DFT results

[SevenNet-0 (machine-learned potential)] Al3Pd2Y (P6/mmm), Ni incorporated on the Al sublattice, 1/18 substitution: ΔE_sub = 0.26 eV
[hybrid DFT (HSE06)] Ca2Pb (dicalcium plumbide) (Pnma), (100)-oriented surface, 11.0 Å thin film (remark: doubtful: it includes the strain energy of another functional's geometry): surface energy γ = 0.61 J/m2
[DFT-PBEsol] L12 PbPt3: Poisson's ratio (Hill) = 0.382, longitudinal sound velocity v_l (polycrystalline) = 3.749 km/s, speed of sound (shear waves, polycrystal) = 1.641 km/s, Debye temperature derived from elastic moduli = 215.3 K
[r2SCAN+rVV10] Cu2AsSe2S (Cmc21), (010)-oriented surface, 7.3 Å thin film: near-Fermi-level density of states (DOS, window half-width ≈ 0.2 eV) = 0.563 states/eV per atom
[HSE03] Mg5Sc3 (Cmmm), Mn substituting for Sc (14-fold site), 1 in 12: near-Fermi-level density of states (DOS, window half-width ≈ 0.4 eV) = 0.668 states/eV per atom, near-E_F spin polarization = 0.33 %, maximum local spin moment = 4.626 Bohr magnetons
[hybrid DFT (HSE06)] Ti2Te3 (C2/m), (010)-oriented surface, 3.7 Å thin film: ionization energy = 5.50 eV
[LDA (VWN)] O1-nickel dioxide, Cd incorporated on the Ni sublattice, Cd doping level: 16.7%: total spin magnetic moment of the cell = 2 Bohr magnetons, maximum local spin moment = 0.226 Bohr magnetons
[MS2] ordered AlAs0.4Sb0.6 (Cm) (remark: doubtful: it includes the strain energy of another functional's geometry): formation enthalpy = -0.35 eV/atom
[hybrid DFT (HSE06)] NbAs (niobium arsenide) (I41md), Mn incorporated on the As sublattice, 1/18 substitution (remark: doubtful: it includes the strain energy of another functional's geometry): ΔE_sub = 4.52 eV
[hybrid DFT (HSE06)] Sn2GaPd9 (P4/mmm): near-Fermi-level density of states (DOS, window half-width ≈ 0.4 eV) = 0.460 states/eV per atom, G_VRH = 51.31 GPa, Young's modulus (Voigt–Reuss–Hill average) = 139.4 GPa, elastic tensor component C11 = 205.7 GPa, elastic tensor component C12 = 149.4 GPa, elastic tensor component C13 = 141.3 GPa
[hybrid DFT (HSE06)] Fe2Sr2OSe2F2 (I4/mmm) (remark: doubtful): computed bandgap = 1.45 eV
[PET-MAD-S 1.6 (machine-learned potential)] W8Nb2Ta (C2/m): formation enthalpy = -0.04 eV/atom
[DFT (r2SCAN)] NbRb2SeCl5 (I4mm), neutral missing Rb atom, supercell of 36 atoms: average nearest-neighbor outward relaxation at the defect site = 0.036 Å, maximum atomic displacement in the host lattice = 0.157 Å
[DFT-PBEsol] HfScN2 (P63/mmc), neutral B in an interstitial position, 32-atom cell, chemical potentials of the pure elements: formation energy E_f = 4.04 eV
[DFT (r2SCAN)] C14 LuMg2 (P63/mmc), (10-10)-oriented surface, 15.4 Å thin film: computed bandgap = 0.00 eV
[PBEsol+D3] Cs3Bi2Cl9 (cesium nonachlorodibismuthate) (P321) (remark: doubtful: it includes the strain energy of another functional's geometry): formation enthalpy = -1.68 eV/atom
[DFT-PBEsol] Mg3Pd4In2 (P-3m1), neutral Mg-on-In antisite, 36-atom cell, from the pure elements: formation energy E_f = -0.02 eV
[HISS] Mn3VTe8 (R-3m), two-dimensional crystal, 1-layer slab: net spin moment = 0.87 μ_B/atom
[hybrid DFT (HSE06)] YGa2AlN4 (Pmm2), neutral Ga vacancy, 32-atom cell: computed largest energy gap near the Fermi level = 1.425 eV, computed energy gap between occupied and unoccupied states = 1.425 eV, total spin magnetic moment of the cell = 3 Bohr magnetons, maximum local spin moment = 0.684 Bohr magnetons
[DFT-PBEsol] Fe5RhPt2 (I4/mmm), Ag substituting for Rh, 1 in 4: near-Fermi-level density of states (DOS, window half-width ≈ 0.4 eV) = 1.111 states/eV per atom, near-E_F spin polarization = -21.75 %, total spin magnetic moment of the cell = 57.62 Bohr magnetons, maximum local spin moment = 2.764 Bohr magnetons
[WC] FeAuSb4 (P21/c): near-Fermi-level density of states (DOS, window half-width ≈ 0.4 eV) = 0.587 states/eV per atom
[DFT-PBEsol] ScHf3Ir12 (P4/mmm), neutral Ir vacancy (site 1 of 5), 32-atom cell, from the pure elements: formation energy E_f = 2.82 eV
[SCAN] BeNaP (P-6m2), (11-20)-oriented surface, 20.1 Å thin film (remark: doubtful: it includes the strain energy of another functional's geometry): surface energy γ = 1.00 J/m2
[rSCAN] ZnMn (Pm-3m): computed bandgap = 0.00 eV
[BLYP] GaRhV6 (Pm-3), neutral missing Rh atom, supercell of 32 atoms: near-Fermi-level density of states (DOS, window half-width ≈ 0.4 eV) = 1.208 states/eV per atom
[DFT-PBEsol] GaPtBa (P213), neutral Ba self-interstitial, supercell of 24 atoms: near-Fermi-level density of states (DOS, window half-width ≈ 0.4 eV) = 0.517 states/eV per atom
[DFT-PBEsol] CsRb3RhO4 (Cm) (remark: doubtful): harmonic mean of the directional hole effective masses = 4.563 mₑ
[GAM] SnTa3 (Pm-3n), Ni incorporated on the Sn sublattice, 1/8 substitution: near-Fermi-level density of states (DOS, window half-width ≈ 0.4 eV) = 1.035 states/eV per atom
[HISS+SOC] Al5Ni4Nb (P4/mmm), (101)-oriented surface, 8.4 Å thin film: near-Fermi-level density of states (DOS, window half-width ≈ 0.2 eV) = 0.330 states/eV per atom
[DFT-PBEsol] CoIrZr2 (Cmcm): atomic volume = 17.0 Å^3/atom
[DD-RSH-CAM] ZnNaSeH (R-3m), neutral missing Se atom, supercell of 32 atoms: computed largest energy gap near the Fermi level = 2.167 eV, computed energy gap between occupied and unoccupied states = 2.167 eV
[MACE-MPA-0 (machine-learned potential)] ordered BaN3Br0.5Cl0.5 (Pm): G_VRH = 19.69 GPa, Young's modulus (Voigt–Reuss–Hill average) = 51.17 GPa, largest normal-mode wavenumber at the simulation cell's Brillouin-zone center = 2213 cm^-1, mixing energy relative to BaN3Cl and BaN3Br in the P21/m structure = 5.208 meV atom⁻¹, Poisson's ratio (Hill) = 0.299, longitudinal sound velocity v_l (polycrystalline) = 4.282 km/s